First-principles data

Within HSE06-D3(BJ) on r²SCAN+rVV10 geometries, O2/graphene (one molecule, free-standing sheet, one C6 ring missing, 6 rim C replaced by O) (remark: r2SCAN+rVV10 missed its lab check on the few such cases measured; partly strain, at r2SCAN+rVV10's lattice constant) is found to have an energy relative to the free gas (at the transition state for passing through) of 0.046 eV, a barrier to pass through the sheet from its deepest physisorption well of 0.142 eV and a barrier from its well within the opening to the highest point of its way through of 0.141 eV.
Within HSE06-D3(BJ) on r²SCAN+rVV10 geometries, one neon atom on defect-free free-standing single-layer hexagonal BN (remark: r2SCAN+rVV10 missed its lab check on the few such cases measured; bonds of the sheet break open; partly strain, at r2SCAN+rVV10's lattice constant) is found to have an energy relative to the free gas (at the transition state for passing through) of 12.42 eV and a barrier to pass through the sheet from its physisorption well of 12.45 eV.
one NH3 molecule on free-standing pristine hexagonal bilayer SiO2 was studied in RPBE-D3(0) on r²SCAN+rVV10 geometries (remark: r2SCAN+rVV10 missed its lab check on the few such cases measured; partly strain, at r2SCAN+rVV10's lattice constant), where its energy relative to the free gas (at the transition state for passing through) equals 1.01 eV, its barrier to pass through the sheet from its physisorption well equals 1.13 eV and its barrier from its well within the opening to the highest point of its way through equals 1.04 eV.
Within HSE06-D3(BJ) on r²SCAN+rVV10 geometries, one H2 molecule on free-standing monolayer 1H-WS2 with one S vacancy in the upper face (remark: r2SCAN+rVV10 missed its lab check on the few such cases measured; one such state, which may not be the lowest) is found to have an energy relative to the free gas (dissociated and chemisorbed) of -0.57 eV.
one H2O molecule on free-standing monolayer h-BN with a triangular nine-atom hole (six B and three N) whose 9 rim atoms each carry one H was studied in RPBE-D3(0) on r²SCAN+rVV10 geometries (remark: r2SCAN+rVV10 missed its lab check on the few such cases measured; the top lies outside the opening, and another way may avoid it; partly strain, at r2SCAN+rVV10's lattice constant; only a gas that has settled in a well meets a barrier), where its energy relative to the free gas (at the transition state for passing through) equals -0.27 eV.
Within RPBE-D3(0) on r²SCAN+rVV10 geometries, one Ne atom on free-standing monolayer 1H-MoS2 with O in place of one S of the upper face (remark: r2SCAN+rVV10 missed its lab check on the few such cases measured; bonds of the sheet break open; new bonds form within the sheet; partly strain, at r2SCAN+rVV10's lattice constant) is found to have an energy relative to the free gas (at the transition state for passing through) of 8.72 eV.